When gaseous CrMe2 (name: dimethylchromium) is calculated with binary-encounter-Bethe (BEB) theory on Hartree-Fock orbitals with an ωB97M-V threshold (remark: not checked against measurements; its ionization threshold is unsure; Hartree-Fock's electronic state may differ from DFT's), the total cross section for ionization by electron impact at 8 eV is 0.0124 Å², the total cross section for ionization by electron impact at 10 eV is 0.282 Å², the total cross section for ionization by electron impact at 12 eV is 0.859 Å², the total cross section for ionization by electron impact at 15 eV is 2.04 Å², the total cross section for ionization by electron impact at 20 eV is 4.39 Å² and the total cross section for ionization by electron impact at 30 eV is 7.41 Å².

When gaseous HfCp2(NH2)2 (name: diamidobis(cyclopentadienyl)hafnium) is calculated with binary-encounter-Bethe (BEB) theory on Hartree-Fock orbitals with an ωB97M-V threshold (remark: not checked against measurements; Hartree-Fock's electronic state may differ from DFT's), the total cross section for ionization by electron impact at 8 eV is 0.0913 Å², the total cross section for ionization by electron impact at 10 eV is 1.02 Å², the total cross section for ionization by electron impact at 12 eV is 2.95 Å², the total cross section for ionization by electron impact at 15 eV is 5.91 Å², the total cross section for ionization by electron impact at 20 eV is 12.2 Å² and the total cross section for ionization by electron impact at 30 eV is 21.6 Å².